Simulation summary

Q: What does DD-RSH-CAM give for an aluminum interstitial (Alᵢ) in ferroelectric LiO₃Ta in R3c (remark: a lower state may be missing; the guest may have taken a host atom's site; this method missed its lab check)?
A: The (+3/+2) charge transition level below the CBM is 0.72 eV.

Q: What does rev-vdW-DF2 give for the reaction SiH4* → SiH3* + H* on Mo(321) precovered with 6.3 I per nm² (1.11 nm² cell) (remark: this method missed its lab check on clean surfaces' barriers)?
A: The reverse barrier referenced to the products adsorbed separately is 1.20 eV and the ETS relative to the gas-phase reactant is -1.02 eV.

Q: What does DD-r2SCAN give for a platinum atom occupying a zirconium lattice site (Pt_Zr) in m-O₂Zr (net spin 1 μB at charge -3 and 0 μB at charge -4, in a metastable form at charge -4) (remark: one charge is never the lowest (negative U); it has rearranged away from the named sites; a lower electronic state was found; such values missed their lab check)?
A: The vertical photoionisation energy for electron release from charge state -4 is 2.51 eV.

Task: estimate the DFT (r2SCAN) result for a nickel interstitial (Niᵢ) in B₂Ta in P6/mmm (remark: not checked against measurements; the ideal crystal is unstable in this method; it pushes an atom of B off its site).
Answer: dissolution energy of Ni, referenced to bulk Ni 4.15 eV

Q: What does DFT (r2SCAN) give for a Zn atom (bonded to 4 O; 2.91 Å from the defect) at interstitial H (charge +1; as a hydroxyl; nearest metals In at 2.5 Å, In at 2.6 Å, In at 2.7 Å, In at 2.8 Å and Zn at 2.9 Å) in non-crystalline In-Zn oxide of metal composition In:Zn = 5:1 (remark: such values missed their lab check; a learned potential made the glass)?
A: The C_Q(⁶⁷Zn) is -22.8 MHz and the electric-field-gradient (EFG) asymmetry η is 0.81.

Q: What does PBEsol ΔSCF on HSE06 geometries give for an O atom (bonded to 3 Si at 1.76 to 1.81 Å; 4.7 Å from the defect's centre; 5.7 Å into the amorphous SiO2 from the other interface) at an O vacancy (charge +2; 3.0 Å into the amorphous SiO2 from the interface) in a stack of amorphous SiO2 on amorphous InGaZnO4 (remark: atoms' shifts narrowly missed their lab check; one small model of the interface; includes a wider rearrangement of the stack; atoms move off their sites)?
A: The O 1s chemical shift due to final-state effects, relative to the same atom in the defect-free system is -0.33 eV.

Q: What does DFT (r2SCAN) give for an N vacancy near the interface of Al2O3 on Al0.25Ga0.75N(0001) (1.5 Å into the Al0.25Ga0.75N from interface 1, the Ga face, (0001), of Al0.25Ga0.75N against Al2O3) (remark: one site in one model; a metastable level in HSE06; the defect moves or rebonds away from this site; the same calculation in HSE06 missed its lab check)?
A: The defect transition level (+2/+1) above EV of Al₀.₂₅Ga₀.₇₅N is 1.03 eV.

Task: estimate the HSE06 on r2SCAN+rVV10 geometries result for Be-doped wurtzite ZnO with Be on 25% of cation sites ((0001) film at -2% biaxial strain, one quasi-random Zn36Be12O48 cell, uniform polarization reversal through the layered hexagonal structure).
Answer: theoretical bandgap (at the transition state) 3.3 eV